DFT results

PBEsol on HSE06 geometries run on GaP (gallium monophosphide), pair made of Mg substituting for Ga and a missing P atom (Mg_Ga–v_P), charge -1, spin 1/2, about Cs symmetry, nucleus: P with 4 Ga at 2.36 to 2.41 Å, 2.41 Å from the atom with the most spin (remark: the isotropic part lacks core polarization; in a test radical the isotropic part was over 25% off the all-electron value) finished: isotropic ³¹P hyperfine coupling a = 63.6 MHz, axial ³¹P hyperfine coupling b (A∥ = a + 2b) = 7.32 MHz
DD-PBE0 on HSE06 geometries run on InP (indium monophosphide), pair made of Cd substituting for In and Cd substituting for In (Cd_In–Cd_In), charge -1, spin 1/2, about C2v symmetry, nucleus: P with 4 In at 2.56 to 2.57 Å, 8.34 Å from the atom with the most spin, mean of 2 alike (remark: probably depends on the cell's size; the isotropic part lacks core polarization) finished: isotropic ³¹P hyperfine coupling a = 6.02 MHz, axial ³¹P hyperfine coupling b (A∥ = a + 2b) = 10.4 MHz